At the r²SCAN level, CePtGa4 [Cmcm] shows a cell volume per atom of 18.9 Å^3/atom.
According to r²SCAN, ordered HgSe0.5S0.5 [P-4m2, No. 115] has a cell volume per atom of 27.8 Å^3/atom.